First-principles data

subsurface H interstitial in Rh(111), H adlayer at 14.2 at./nm² (8 at./cell), most weakly held atom buried at its energetically preferred site 2.15–4.3 Å down, rest of the layer still on the surface by r2SCAN+rVV10 on rescaled rev-vdW-DF2 geometries (remark: the same calculation in rev-vdW-DF2 missed its lab check on pure metals; the slab may have a lower magnetic state) => ΔE vs. H(ads) 0.79 eV
interstitial H in the subsurface of Al/Ni-terminated NiAl(110), H adlayer at 10.0 at./nm² (7 at./cell), most weakly held atom buried at its energetically preferred site 2.15–4.3 Å down, rest of the layer still on the surface by r2SCAN+rVV10 on rescaled rev-vdW-DF2 geometries (remark: the same calculation in rev-vdW-DF2 missed its lab check on pure metals) => ΔE vs. H(ads) 0.67 eV